Relaxed structures from a DFT study of these cases:
- a 2-atom W cluster on bare monoclinic ZrO2(-111)
- a single W adatom on bare monoclinic ZrO2(-111)
- a 3-atom W cluster on bare monoclinic ZrO2(-111)
- a 4-atom W cluster on bare monoclinic ZrO2(-111)
- a 5-atom W cluster on bare monoclinic ZrO2(-111)
- a 6-atom W cluster on bare monoclinic ZrO2(-111)

They can include metastable forms and reference structures, such as a clean host or a free molecule. Learned potentials proposed many of the starting structures, and made any amorphous part.

A slab (O72W4Zr36), relaxed in r2SCAN+rVV10 with the first 36 atoms held:
112
Lattice="11.9703 0 0 -4.9808 11.1149 0 0 0 27.3" pbc="T T F"
O 8.003 3.232 2
O 2.352 6.937 2
O -3.298 10.642 2
O 10.682 0.442 2.446
O 5.032 4.147 2.446
O -0.619 7.852 2.446
O 4.436 0.532 2.537
O -1.214 4.237 2.537
O 5.106 7.942 2.537
O 8.232 0.659 2.926
Zr 9.528 2.347 2.899
O 2.582 4.364 2.926
Zr 3.877 6.052 2.899
O -3.069 8.069 2.926
Zr -1.773 9.757 2.899
O 1.8 2.027 3.142
O 8.12 5.732 3.142
O 2.47 9.437 3.142
Zr 3.832 2.599 3.155
Zr -1.819 6.304 3.155
Zr 4.501 10.009 3.155
Zr 6.307 0.128 3.431
Zr 0.589 0.353 3.428
Zr 0.657 3.833 3.431
Zr 6.909 4.058 3.428
Zr 6.976 7.538 3.431
Zr 1.258 7.762 3.428
O 5.876 2.143 3.948
O 0.226 5.848 3.948
O 6.546 9.553 3.948
O -0.562 2.257 4.149
O 5.758 5.962 4.149
O 0.108 9.667 4.149
O 8.593 3.098 4.498
O 2.943 6.803 4.498
O -2.708 10.508 4.498
O 3.786 2.948 5.136
O -1.879 6.666 5.142
O 4.427 10.375 5.14
O 6.706 0.218 5.522
O 1.043 3.918 5.502
O 7.356 7.587 5.517
O 0.238 0.324 5.726
O 6.579 4.013 5.742
O 0.913 7.721 5.739
Zr -0.117 5.777 6.048
Zr 5.565 2.056 6.05
Zr 6.185 9.496 6.086
O 4.26 0.48 6.203
O -1.401 4.18 6.191
O 4.919 7.867 6.235
Zr -0.286 2.293 6.283
Zr 6.047 5.995 6.291
Zr 0.4 9.721 6.301
Zr 8.623 3.611 6.518
Zr 2.955 7.318 6.504
Zr -2.687 11 6.487
O 9.747 1.743 6.627
O 4.071 5.428 6.557
O -1.548 9.129 6.601
Zr 2.814 3.85 6.719
Zr 8.499 0.102 6.823
Zr -2.851 7.551 6.759
O 1.787 1.892 7.048
O 8.097 5.604 7.128
O 2.424 9.308 7.113
O -3.988 9.4 7.209
O 7.312 1.984 7.326
O 1.622 5.667 7.289
O 4.598 2.977 7.663
O -1.076 6.625 7.69
O 5.2 10.331 7.673
O -0.217 2.849 8.33
O 0.373 10.223 8.341
O 6.01 6.365 8.352
O 3.206 7.271 8.606
O -2.344 11.085 8.64
O 8.932 3.664 8.667
O 2.477 3.758 8.829
O -3.144 7.487 8.876
O 8.124 0.064 8.965
Zr 1.541 1.835 9.242
Zr 7.705 2.097 9.4
Zr 7.773 5.574 9.393
Zr 1.99 5.736 9.367
Zr 2.028 9.253 9.384
Zr -3.592 9.523 9.382
O 0.14 0.211 9.507
Zr 4.551 3.346 9.635
Zr -1.133 6.957 9.68
O 0.878 7.54 9.693
O 6.367 8.857 9.685
O 6.589 3.931 9.787
O 5.77 1.583 9.879
Zr -1.192 3.48 9.931
Zr 4.97 7.2 9.851
Zr 5.111 10.664 9.907
O 0.117 5.172 9.979
Zr -0.515 11.047 9.96
O 3.349 1.843 10.327
O 9.526 1.767 10.343
O 3.876 5.374 10.291
O 3.872 9.003 10.3
O -2.349 5.427 10.383
O -1.59 9.014 10.428
O 1.015 10.134 10.832
O 0.369 2.417 10.867
O 6.684 6.579 10.893
W 0.562 0.337 11.623
W 6.976 8.59 11.7
W -2.865 9.57 12.004
W 5.885 10.389 12.8

A slab (O72W4Zr36, net moment 2 μB), relaxed in r2SCAN+rVV10 with the first 36 atoms held:
112
Lattice="11.9703 0 0 -4.9808 11.1149 0 0 0 27.3" pbc="T T F"
O 8.003 3.232 2
O 2.352 6.937 2
O -3.298 10.642 2
O 10.682 0.442 2.446
O 5.032 4.147 2.446
O -0.619 7.852 2.446
O 4.436 0.532 2.537
O -1.214 4.237 2.537
O 5.106 7.942 2.537
O 8.232 0.659 2.926
Zr 9.528 2.347 2.899
O 2.582 4.364 2.926
Zr 3.877 6.052 2.899
O -3.069 8.069 2.926
Zr -1.773 9.757 2.899
O 1.8 2.027 3.142
O 8.12 5.732 3.142
O 2.47 9.437 3.142
Zr 3.832 2.599 3.155
Zr -1.819 6.304 3.155
Zr 4.501 10.009 3.155
Zr 6.307 0.128 3.431
Zr 0.589 0.353 3.428
Zr 0.657 3.833 3.431
Zr 6.909 4.058 3.428
Zr 6.976 7.538 3.431
Zr 1.258 7.762 3.428
O 5.876 2.143 3.948
O 0.226 5.848 3.948
O 6.546 9.553 3.948
O -0.562 2.257 4.149
O 5.758 5.962 4.149
O 0.108 9.667 4.149
O 8.593 3.098 4.498
O 2.943 6.803 4.498
O -2.708 10.508 4.498
O 3.781 2.944 5.143
O -1.906 6.635 5.117
O 4.435 10.341 5.147
O 6.702 0.209 5.522
O 1.034 3.874 5.517
O 7.345 7.632 5.5
O 0.252 0.31 5.734
O 6.567 4.001 5.738
O 0.916 7.731 5.722
Zr 6.203 9.48 6.047
Zr 5.551 2.071 6.055
Zr -0.108 5.77 6.07
O 4.267 0.473 6.213
Zr -0.278 2.28 6.319
O -1.385 4.163 6.29
Zr 6.051 5.994 6.299
O 4.938 7.881 6.287
Zr 0.393 9.694 6.29
Zr 8.615 3.609 6.52
Zr 2.962 7.279 6.521
Zr -2.67 11.018 6.489
O 9.709 1.726 6.557
O 4.113 5.413 6.571
O -1.574 9.171 6.572
Zr -2.857 7.545 6.72
Zr 8.455 0.133 6.763
Zr 2.814 3.847 6.753
O 1.807 1.887 7.09
O 8.082 5.602 7.066
O 2.459 9.277 7.099
O 1.688 5.681 7.184
O 7.306 1.987 7.327
O -4.006 9.401 7.291
O -1.109 6.796 7.541
O 4.602 2.934 7.686
O 5.27 10.421 7.669
O 0.434 10.188 8.344
O -0.309 2.47 8.389
O 6.004 6.38 8.368
O 8.9 3.681 8.703
O 3.21 7.286 8.708
O -2.402 11.05 8.65
O -3.248 7.427 8.85
O 8.109 0.024 8.868
O 2.493 3.712 8.854
O -0.132 5.106 9.129
Zr 1.499 1.762 9.296
Zr 2.174 9.188 9.337
Zr 7.697 2.042 9.408
Zr 7.657 5.542 9.409
Zr 1.872 5.674 9.432
Zr -3.654 9.478 9.363
Zr -1.256 7.047 9.576
O 0.775 7.562 9.591
Zr 4.532 3.219 9.681
Zr 5.202 10.736 9.652
O 6.554 3.81 9.76
O 6.396 8.924 9.786
O 0.281 0.152 9.865
Zr -1.222 3.596 9.886
Zr -0.5 10.867 9.945
O 5.804 1.426 9.951
Zr 5.066 7.266 9.954
O -1.791 9.077 10.23
O 9.555 1.644 10.291
O 4.001 9.203 10.346
O 3.336 1.667 10.367
O 4.09 5.243 10.381
O -2.363 5.469 10.55
O 6.655 6.418 10.845
O 0.541 2.85 10.857
O 0.955 9.766 10.88
W 0.92 7.229 11.7
W 2.856 5.772 11.992
W 0.862 4.411 12.077
W -1.001 5.807 12.187

A slab (O72W4Zr36, net moment 2 μB), relaxed in r2SCAN+rVV10 with the first 36 atoms held:
112
Lattice="11.9703 0 0 -4.9808 11.1149 0 0 0 27.3" pbc="T T F"
O 8.003 3.232 2
O 2.352 6.937 2
O -3.298 10.642 2
O 10.682 0.442 2.446
O 5.032 4.147 2.446
O -0.619 7.852 2.446
O 4.436 0.532 2.537
O -1.214 4.237 2.537
O 5.106 7.942 2.537
O 8.232 0.659 2.926
Zr 9.528 2.347 2.899
O 2.582 4.364 2.926
Zr 3.877 6.052 2.899
O -3.069 8.069 2.926
Zr -1.773 9.757 2.899
O 1.8 2.027 3.142
O 8.12 5.732 3.142
O 2.47 9.437 3.142
Zr 3.832 2.599 3.155
Zr -1.819 6.304 3.155
Zr 4.501 10.009 3.155
Zr 6.307 0.128 3.431
Zr 0.589 0.353 3.428
Zr 0.657 3.833 3.431
Zr 6.909 4.058 3.428
Zr 6.976 7.538 3.431
Zr 1.258 7.762 3.428
O 5.876 2.143 3.948
O 0.226 5.848 3.948
O 6.546 9.553 3.948
O -0.562 2.257 4.149
O 5.758 5.962 4.149
O 0.108 9.667 4.149
O 8.593 3.098 4.498
O 2.943 6.803 4.498
O -2.708 10.508 4.498
O 3.773 2.963 5.142
O -1.895 6.671 5.139
O 4.456 10.359 5.136
O 6.693 0.213 5.503
O 1.037 3.882 5.517
O 7.375 7.628 5.523
O 0.259 0.307 5.743
O 6.563 4.017 5.74
O 0.909 7.736 5.726
Zr 5.534 2.072 6.047
Zr -0.139 5.793 6.089
Zr 6.238 9.465 6.05
O 4.248 0.475 6.189
O -1.403 4.16 6.23
O 4.928 7.891 6.199
Zr -0.273 2.292 6.29
Zr 6.052 6.018 6.302
Zr 0.384 9.704 6.285
Zr 8.605 3.612 6.503
Zr 2.963 7.298 6.483
Zr -2.678 11.019 6.519
O 9.723 1.724 6.563
O 4.104 5.426 6.611
O -1.552 9.155 6.632
Zr 8.464 0.144 6.718
Zr 2.799 3.846 6.755
Zr -2.797 7.508 6.83
O 2.458 9.304 7.049
O 1.777 1.901 7.129
O 8.075 5.604 7.114
O 1.662 5.697 7.208
O 7.271 1.96 7.289
O -3.987 9.393 7.33
O 4.572 2.918 7.69
O -1.124 6.618 7.668
O 5.267 10.384 7.664
O -0.307 2.671 8.349
O 6.025 6.524 8.341
O 0.455 10.263 8.333
O 8.853 3.563 8.603
O 3.306 7.382 8.638
O -2.367 11.079 8.667
O 8.129 0.056 8.831
O 2.508 3.788 8.874
O -3.174 7.475 8.978
Zr 2.213 9.246 9.245
Zr 1.454 1.871 9.389
Zr 7.637 2.031 9.365
Zr 7.684 5.553 9.384
Zr 2.068 5.821 9.37
Zr -3.594 9.507 9.403
O 0.804 7.625 9.509
Zr 5.223 10.757 9.634
Zr 4.517 3.257 9.677
O 6.524 3.842 9.678
O 0.058 5.16 9.7
O 0.269 0.232 9.779
Zr -1.356 3.491 9.846
Zr -1.202 6.96 9.944
O 6.446 8.997 9.894
Zr -0.527 10.895 9.929
O 5.768 1.475 9.984
Zr 5.136 7.344 9.96
O 9.528 1.673 10.29
O 9.526 5.284 10.3
O -1.772 9.191 10.348
O 4.023 9.253 10.324
O 3.3 1.728 10.38
O 4.042 5.323 10.429
O 6.661 6.424 10.833
O 0.36 2.878 10.894
O 1.041 9.833 10.871
W 1.22 7.766 11.619
W 0.645 4.886 11.709
W 2.747 5.878 12.01
W -0.442 6.688 12.806

A slab (O72W4Zr36, net moment 2 μB), relaxed in PBEsol with the first 36 atoms held:
112
Lattice="11.9703 0 0 -4.9808 11.1149 0 0 0 27.3" pbc="T T F"
O 8.003 3.232 2
O 2.352 6.937 2
O -3.298 10.642 2
O 10.682 0.442 2.446
O 5.032 4.147 2.446
O -0.619 7.852 2.446
O 4.436 0.532 2.537
O -1.214 4.237 2.537
O 5.106 7.942 2.537
O 8.232 0.659 2.926
Zr 9.528 2.347 2.899
O 2.582 4.364 2.926
Zr 3.877 6.052 2.899
O -3.069 8.069 2.926
Zr -1.773 9.757 2.899
O 1.8 2.027 3.142
O 8.12 5.732 3.142
O 2.47 9.437 3.142
Zr 3.832 2.599 3.155
Zr -1.819 6.304 3.155
Zr 4.501 10.009 3.155
Zr 6.307 0.128 3.431
Zr 0.589 0.353 3.428
Zr 0.657 3.833 3.431
Zr 6.909 4.058 3.428
Zr 6.976 7.538 3.431
Zr 1.258 7.762 3.428
O 5.876 2.143 3.948
O 0.226 5.848 3.948
O 6.546 9.553 3.948
O -0.562 2.257 4.149
O 5.758 5.962 4.149
O 0.108 9.667 4.149
O 8.593 3.098 4.498
O 2.943 6.803 4.498
O -2.708 10.508 4.498
O 3.782 2.937 5.139
O -1.91 6.634 5.105
O 4.435 10.341 5.142
O 6.7 0.213 5.516
O 1.031 3.868 5.51
O 7.338 7.635 5.491
O 0.254 0.311 5.724
O 6.568 3.998 5.728
O 0.914 7.732 5.712
Zr 5.551 2.067 6.045
Zr 6.197 9.476 6.032
Zr -0.114 5.761 6.057
O 4.266 0.472 6.202
Zr -0.272 2.282 6.309
O -1.391 4.159 6.271
Zr 6.052 5.994 6.289
O 4.939 7.878 6.275
Zr 0.395 9.697 6.277
Zr 8.611 3.61 6.515
Zr 2.959 7.279 6.507
Zr -2.672 11.019 6.483
O 9.712 1.73 6.56
O 4.118 5.41 6.562
O -1.572 9.177 6.573
Zr 2.82 3.847 6.745
Zr -2.864 7.554 6.7
Zr 8.456 0.141 6.756
O 8.076 5.604 7.048
O 1.806 1.884 7.084
O 1.697 5.677 7.146
O 2.454 9.28 7.078
O 7.312 1.991 7.318
O -4.006 9.404 7.274
O -1.127 6.803 7.5
O 5.263 10.419 7.648
O 4.605 2.93 7.674
O 0.45 10.214 8.33
O -0.3 2.481 8.373
O 5.999 6.366 8.361
O -2.393 11.05 8.643
O 8.894 3.706 8.712
O 3.23 7.3 8.673
O 8.103 0.018 8.849
O 2.499 3.709 8.837
O -3.263 7.421 8.824
O -0.156 5.109 9.03
Zr 1.5 1.762 9.281
Zr 2.195 9.172 9.295
Zr -3.66 9.48 9.336
Zr 7.702 2.043 9.392
Zr 7.639 5.544 9.386
Zr 1.863 5.681 9.374
O 0.767 7.562 9.447
Zr -1.272 7.053 9.519
Zr 5.199 10.736 9.624
Zr 4.53 3.215 9.664
O 6.544 3.802 9.741
O 0.279 0.152 9.826
O 6.397 8.925 9.782
Zr -1.194 3.624 9.852
Zr 5.055 7.266 9.949
Zr -0.499 10.852 9.917
O 5.817 1.409 9.968
O 9.554 1.631 10.25
O -1.795 9.07 10.184
O 3.347 1.659 10.336
O 4.004 9.206 10.32
O 4.068 5.249 10.383
O -2.308 5.502 10.568
O 0.55 2.859 10.841
O 6.649 6.41 10.825
O 0.917 9.647 10.87
W 0.9 7.343 11.537
W 0.894 4.526 11.918
W 2.851 5.9 11.948
W -0.968 5.896 12.156

A slab (O72W4Zr36, net moment 2 μB), relaxed in rev-vdW-DF2 with the first 36 atoms held:
112
Lattice="11.9703 0 0 -4.9808 11.1149 0 0 0 27.3" pbc="T T F"
O 8.003 3.232 2
O 2.352 6.937 2
O -3.298 10.642 2
O 10.682 0.442 2.446
O 5.032 4.147 2.446
O -0.619 7.852 2.446
O 4.436 0.532 2.537
O -1.214 4.237 2.537
O 5.106 7.942 2.537
O 8.232 0.659 2.926
Zr 9.528 2.347 2.899
O 2.582 4.364 2.926
Zr 3.877 6.052 2.899
O -3.069 8.069 2.926
Zr -1.773 9.757 2.899
O 1.8 2.027 3.142
O 8.12 5.732 3.142
O 2.47 9.437 3.142
Zr 3.832 2.599 3.155
Zr -1.819 6.304 3.155
Zr 4.501 10.009 3.155
Zr 6.307 0.128 3.431
Zr 0.589 0.353 3.428
Zr 0.657 3.833 3.431
Zr 6.909 4.058 3.428
Zr 6.976 7.538 3.431
Zr 1.258 7.762 3.428
O 5.876 2.143 3.948
O 0.226 5.848 3.948
O 6.546 9.553 3.948
O -0.562 2.257 4.149
O 5.758 5.962 4.149
O 0.108 9.667 4.149
O 8.593 3.098 4.498
O 2.943 6.803 4.498
O -2.708 10.508 4.498
O -1.911 6.636 5.12
O 3.777 2.942 5.155
O 4.43 10.34 5.158
O 6.705 0.213 5.532
O 1.037 3.871 5.525
O 7.343 7.636 5.506
O 0.248 0.307 5.746
O 0.913 7.729 5.732
O 6.562 3.996 5.751
Zr 5.549 2.071 6.067
Zr -0.11 5.766 6.073
Zr 6.199 9.478 6.055
O 4.262 0.471 6.225
Zr -0.275 2.282 6.335
O -1.39 4.16 6.3
Zr 6.053 5.994 6.318
O 4.936 7.876 6.306
Zr 0.393 9.697 6.303
Zr 8.608 3.604 6.537
Zr 2.956 7.271 6.532
Zr -2.676 11.011 6.504
O 9.709 1.723 6.574
O 4.113 5.405 6.586
O -1.574 9.169 6.588
Zr -2.864 7.54 6.731
Zr 8.454 0.13 6.786
Zr 2.813 3.837 6.778
O 1.803 1.881 7.113
O 8.082 5.601 7.072
O 2.454 9.275 7.113
O 1.685 5.673 7.201
O -4.012 9.394 7.315
O 7.303 1.984 7.358
O -1.114 6.797 7.543
O 4.605 2.921 7.72
O 5.27 10.413 7.695
O -0.315 2.46 8.418
O 5.995 6.349 8.408
O 0.434 10.195 8.375
O 8.897 3.697 8.747
O 3.23 7.296 8.724
O -2.396 11.042 8.678
O 8.104 0.012 8.897
O 2.488 3.698 8.889
O -3.257 7.406 8.874
O -0.161 5.098 9.116
Zr 1.493 1.752 9.336
Zr 7.696 2.035 9.448
Zr 2.186 9.172 9.351
Zr -3.66 9.467 9.392
Zr 7.64 5.538 9.454
Zr 1.871 5.67 9.452
O 0.767 7.554 9.534
Zr -1.267 7.023 9.579
Zr 4.524 3.206 9.724
Zr 5.198 10.726 9.686
O 6.544 3.795 9.812
O 6.39 8.906 9.821
O 0.279 0.14 9.907
Zr -1.211 3.597 9.924
O 5.812 1.398 10.021
Zr 5.045 7.254 10.012
Zr -0.51 10.843 9.982
O 9.548 1.633 10.334
O -1.801 9.061 10.261
O 3.332 1.649 10.416
O 4.058 5.236 10.438
O 3.994 9.201 10.402
O -2.324 5.481 10.641
O 0.545 2.84 10.909
O 6.651 6.404 10.902
O 0.928 9.666 10.94
W 0.903 7.326 11.649
W 0.895 4.498 12.019
W 2.859 5.883 12.056
W -0.978 5.877 12.261

A slab (O72W4Zr36, net moment 2 μB), relaxed in PBEsol with the first 36 atoms held:
112
Lattice="11.9703 0 0 -4.9808 11.1149 0 0 0 27.3" pbc="T T F"
O 8.003 3.232 2
O 2.352 6.937 2
O -3.298 10.642 2
O 10.682 0.442 2.446
O 5.032 4.147 2.446
O -0.619 7.852 2.446
O 4.436 0.532 2.537
O -1.214 4.237 2.537
O 5.106 7.942 2.537
O 8.232 0.659 2.926
Zr 9.528 2.347 2.899
O 2.582 4.364 2.926
Zr 3.877 6.052 2.899
O -3.069 8.069 2.926
Zr -1.773 9.757 2.899
O 1.8 2.027 3.142
O 8.12 5.732 3.142
O 2.47 9.437 3.142
Zr 3.832 2.599 3.155
Zr -1.819 6.304 3.155
Zr 4.501 10.009 3.155
Zr 6.307 0.128 3.431
Zr 0.589 0.353 3.428
Zr 0.657 3.833 3.431
Zr 6.909 4.058 3.428
Zr 6.976 7.538 3.431
Zr 1.258 7.762 3.428
O 5.876 2.143 3.948
O 0.226 5.848 3.948
O 6.546 9.553 3.948
O -0.562 2.257 4.149
O 5.758 5.962 4.149
O 0.108 9.667 4.149
O 8.593 3.098 4.498
O 2.943 6.803 4.498
O -2.708 10.508 4.498
O 3.77 2.953 5.137
O -1.897 6.663 5.133
O 4.454 10.353 5.13
O 6.688 0.213 5.497
O 1.03 3.88 5.512
O 7.371 7.627 5.514
O 0.26 0.306 5.733
O 6.563 4.014 5.73
O 0.907 7.734 5.714
Zr 5.53 2.064 6.034
Zr 6.231 9.459 6.035
Zr -0.143 5.785 6.072
O 4.246 0.471 6.188
O -1.405 4.157 6.233
O 4.927 7.887 6.196
Zr -0.273 2.292 6.283
Zr 6.052 6.018 6.29
Zr 0.385 9.703 6.273
Zr 8.597 3.608 6.497
Zr 2.955 7.296 6.475
Zr -2.684 11.013 6.509
O 9.72 1.724 6.553
O 4.102 5.425 6.595
O -1.555 9.154 6.617
Zr 8.463 0.147 6.711
Zr 2.802 3.849 6.747
Zr -2.8 7.512 6.817
O 2.454 9.304 7.031
O 1.772 1.897 7.12
O 8.068 5.602 7.1
O 1.663 5.694 7.185
O 7.271 1.957 7.275
O -3.988 9.39 7.311
O -1.128 6.627 7.649
O 5.264 10.389 7.642
O 4.572 2.921 7.669
O -0.315 2.653 8.339
O 6.015 6.511 8.326
O 0.452 10.254 8.317
O 8.838 3.566 8.596
O 3.307 7.381 8.617
O -2.376 11.073 8.652
O 8.125 0.049 8.814
O 2.509 3.78 8.855
O -3.181 7.469 8.95
Zr 2.214 9.237 9.22
Zr 7.635 2.027 9.345
Zr 2.065 5.817 9.339
Zr 1.45 1.857 9.357
Zr 7.668 5.541 9.361
Zr -3.597 9.503 9.378
O 0.796 7.612 9.464
O 0.046 5.144 9.627
Zr 5.219 10.75 9.606
Zr 4.512 3.239 9.653
O 6.514 3.829 9.672
O 0.266 0.221 9.762
Zr -1.363 3.486 9.833
Zr -1.214 6.941 9.884
Zr 5.132 7.344 9.939
O 6.442 8.993 9.871
Zr -0.531 10.879 9.903
O 5.763 1.463 9.96
O 3.301 1.713 10.344
O 9.523 1.664 10.26
O 9.518 5.291 10.268
O -1.778 9.177 10.313
O 4.025 9.248 10.297
O 4.03 5.32 10.427
O 6.651 6.418 10.806
O 0.365 2.868 10.873
O 1.027 9.806 10.852
W 1.206 7.75 11.54
W 0.636 4.864 11.615
W 2.743 5.869 11.967
W -0.44 6.655 12.738

A slab (O72W4Zr36, net moment 2 μB), relaxed in rev-vdW-DF2 with the first 36 atoms held:
112
Lattice="11.9703 0 0 -4.9808 11.1149 0 0 0 27.3" pbc="T T F"
O 8.003 3.232 2
O 2.352 6.937 2
O -3.298 10.642 2
O 10.682 0.442 2.446
O 5.032 4.147 2.446
O -0.619 7.852 2.446
O 4.436 0.532 2.537
O -1.214 4.237 2.537
O 5.106 7.942 2.537
O 8.232 0.659 2.926
Zr 9.528 2.347 2.899
O 2.582 4.364 2.926
Zr 3.877 6.052 2.899
O -3.069 8.069 2.926
Zr -1.773 9.757 2.899
O 1.8 2.027 3.142
O 8.12 5.732 3.142
O 2.47 9.437 3.142
Zr 3.832 2.599 3.155
Zr -1.819 6.304 3.155
Zr 4.501 10.009 3.155
Zr 6.307 0.128 3.431
Zr 0.589 0.353 3.428
Zr 0.657 3.833 3.431
Zr 6.909 4.058 3.428
Zr 6.976 7.538 3.431
Zr 1.258 7.762 3.428
O 5.876 2.143 3.948
O 0.226 5.848 3.948
O 6.546 9.553 3.948
O -0.562 2.257 4.149
O 5.758 5.962 4.149
O 0.108 9.667 4.149
O 8.593 3.098 4.498
O 2.943 6.803 4.498
O -2.708 10.508 4.498
O -1.9 6.669 5.148
O 4.451 10.356 5.146
O 3.767 2.96 5.152
O 6.695 0.215 5.511
O 1.039 3.883 5.527
O 7.376 7.629 5.53
O 0.905 7.731 5.737
O 0.256 0.303 5.755
O 6.559 4.014 5.752
Zr 5.532 2.07 6.055
Zr -0.141 5.79 6.096
Zr 6.233 9.462 6.059
O 4.244 0.472 6.204
O -1.407 4.156 6.242
O 4.923 7.888 6.219
Zr -0.272 2.293 6.306
Zr 6.053 6.02 6.317
Zr 0.386 9.705 6.297
Zr 8.598 3.605 6.518
Zr 2.954 7.288 6.499
Zr -2.685 11.009 6.533
O 9.721 1.719 6.574
O 4.101 5.42 6.621
O -1.554 9.15 6.641
Zr 8.463 0.138 6.74
Zr 2.797 3.84 6.779
Zr -2.799 7.502 6.848
O 1.775 1.894 7.147
O 8.071 5.6 7.131
O 2.454 9.3 7.065
O 1.655 5.69 7.238
O 7.266 1.955 7.313
O -3.995 9.385 7.353
O 4.573 2.91 7.715
O -1.124 6.613 7.688
O 5.267 10.378 7.689
O -0.316 2.655 8.378
O 6.014 6.51 8.37
O 0.443 10.25 8.36
O 8.855 3.564 8.629
O 3.302 7.378 8.664
O -2.37 11.071 8.691
O 8.125 0.047 8.858
O 2.502 3.776 8.908
O -3.178 7.464 9.004
Zr 2.206 9.238 9.27
Zr 1.449 1.858 9.417
Zr 7.637 2.026 9.397
Zr 7.674 5.545 9.418
Zr 2.058 5.811 9.404
Zr -3.6 9.5 9.433
O 0.795 7.617 9.542
Zr 4.512 3.239 9.71
O 6.518 3.832 9.72
O 0.042 5.147 9.713
Zr 5.213 10.745 9.668
O 0.262 0.221 9.823
Zr -1.36 3.485 9.891
O 6.438 8.985 9.928
O 5.768 1.461 10.023
Zr -1.212 6.948 9.967
Zr 5.125 7.333 10.001
Zr -0.533 10.882 9.969
O 9.519 1.662 10.336
O 3.296 1.71 10.425
O 9.514 5.279 10.358
O -1.785 9.179 10.397
O 4.011 9.242 10.375
O 4.037 5.31 10.473
O 0.369 2.865 10.939
O 6.657 6.414 10.878
O 1.037 9.821 10.919
W 0.644 4.876 11.731
W 1.223 7.751 11.651
W 2.77 5.861 12.058
W -0.474 6.682 12.824

A slab (O72W5Zr36), relaxed in r2SCAN+rVV10 with the first 36 atoms held:
113
Lattice="11.9703 0 0 -4.9808 11.1149 0 0 0 27.3" pbc="T T F"
O 8.003 3.232 2
O 2.352 6.937 2
O -3.298 10.642 2
O 10.682 0.442 2.446
O 5.032 4.147 2.446
O -0.619 7.852 2.446
O 4.436 0.532 2.537
O -1.214 4.237 2.537
O 5.106 7.942 2.537
O 8.232 0.659 2.926
Zr 9.528 2.347 2.899
O 2.582 4.364 2.926
Zr 3.877 6.052 2.899
O -3.069 8.069 2.926
Zr -1.773 9.757 2.899
O 1.8 2.027 3.142
O 8.12 5.732 3.142
O 2.47 9.437 3.142
Zr 3.832 2.599 3.155
Zr -1.819 6.304 3.155
Zr 4.501 10.009 3.155
Zr 6.307 0.128 3.431
Zr 0.589 0.353 3.428
Zr 0.657 3.833 3.431
Zr 6.909 4.058 3.428
Zr 6.976 7.538 3.431
Zr 1.258 7.762 3.428
O 5.876 2.143 3.948
O 0.226 5.848 3.948
O 6.546 9.553 3.948
O -0.562 2.257 4.149
O 5.758 5.962 4.149
O 0.108 9.667 4.149
O 8.593 3.098 4.498
O 2.943 6.803 4.498
O -2.708 10.508 4.498
O 3.781 2.942 5.137
O -1.883 6.657 5.145
O 4.43 10.364 5.134
O 6.698 0.221 5.518
O 1.043 3.915 5.506
O 7.355 7.588 5.52
O 0.235 0.318 5.728
O 6.581 4.017 5.737
O 0.911 7.717 5.741
Zr 5.552 2.062 6.048
Zr -0.115 5.776 6.043
Zr 6.204 9.483 6.064
O 4.266 0.474 6.226
O -1.401 4.173 6.194
Zr -0.285 2.288 6.286
Zr 6.047 5.992 6.3
O 4.929 7.869 6.261
Zr 0.396 9.715 6.324
Zr 8.623 3.614 6.515
O 4.069 5.431 6.544
Zr 2.953 7.318 6.506
Zr -2.684 10.986 6.5
O 9.741 1.74 6.621
O -1.551 9.125 6.589
Zr 2.812 3.853 6.721
Zr 8.461 0.117 6.775
Zr -2.849 7.553 6.782
O 1.794 1.881 7.049
O 8.099 5.6 7.139
O 2.429 9.308 7.091
O -3.992 9.397 7.207
O 7.302 1.991 7.315
O 1.634 5.673 7.291
O 5.183 10.353 7.646
O 4.605 2.995 7.658
O -1.068 6.625 7.674
O -0.199 2.862 8.325
O 5.993 6.293 8.369
O 0.355 10.15 8.375
O 3.226 7.295 8.622
O 8.926 3.639 8.668
O -2.319 11.082 8.66
O 2.479 3.747 8.826
O 8.096 0.047 8.901
O -3.148 7.479 8.887
Zr 1.559 1.812 9.23
O 0.12 0.243 9.364
Zr 7.689 2.076 9.391
Zr 7.772 5.575 9.4
Zr 2.014 5.729 9.373
Zr 2.015 9.246 9.4
Zr -3.671 9.552 9.41
Zr 4.557 3.35 9.634
O 6.285 8.836 9.557
Zr -1.104 6.9 9.669
O 0.914 7.5 9.708
Zr 5.092 10.642 9.703
O 6.606 3.913 9.833
Zr 4.985 7.224 9.85
O 5.757 1.566 9.864
Zr -1.214 3.468 9.906
O 0.14 5.121 9.973
Zr -0.532 11.03 10.032
O 9.536 1.683 10.284
O 3.348 1.867 10.344
O 3.881 5.364 10.3
O -2.338 5.381 10.374
O 3.903 9.068 10.355
O -1.415 8.847 10.451
O 1.059 10.146 10.849
O 0.285 2.358 10.892
O 6.716 6.644 10.896
W 0.442 0.394 11.583
W 7.1 8.652 11.642
W -2.605 9.378 11.967
W 2.236 0.219 13.315
W 7.125 10.233 13.544
